DFT results

With PBEsol ΔSCF on r2SCAN+rVV10 geometries, we obtain for a surface Hf atom (bonded to 5 O and N; 1.3 Å below the surface's top heavy atom; one of 4 alike) of amino-functionalized (001) facet of monoclinic-phase HfO₂, carrying 3.8 NH₂ bridges and 3.8 OH bridges per nm² (remark: its lab check passed, but had no case like this; the surface is metastable, as it has a lower form; its calibration, in a metal, may not carry over; less sure for a transition metal in a compound) a core-level Hf 4f7/2 binding energy (from the vacuum level, calibrated to one measured line) of 20.25 eV.